Simulation summary

A pair made of Sc incorporated on the Mg sublattice and a Mg vacancy defect in MgO (spin-1/2 center with charge 0, near-Cs symmetry) was studied in PBEsol on HSE06 geometries (remark: HSE06, which gave the structure, may spread the hole too far), where its total spin population on the Mg atoms equals -0.01 electrons, its total spin population on the O atoms equals 1.01 electrons and its total spin population on the Sc atoms equals 0.00 electrons.